With DFT-r2SCAN, we obtain for hexagonal Br2CaH12Sr6 (P-6) an ε_inf of 3.82, a frequency of the lowest-lying optic mode at the zone centre of 56 cm-1, an ω_max(Γ) with LO–TO splitting of 1086 cm-1 and a mean polar phonon frequency of 104 cm-1.